According to HSE06 on r2SCAN geometries, an O atom (bonded to 2 Ga and 1 Zn at 1.82 to 1.97 Å) in a-InGaZnO (In:Ga:Zn = 1:1:2) (non-defective cell, melt-quench realization 5) (remark: such values missed their lab check; a learned potential made the glass) has a ¹⁷O QCC (C_Q) of 6.03 MHz.
At the r2SCAN meta-GGA level, the Σ73 (1 1 12)[1-10] symmetric tilt grain boundary in bcc Mo (remark: this method missed its lab check; may depend on the cell's size) shows a GB energy of 1.631 J m-2 and a Vxs/A of 0.15 Å.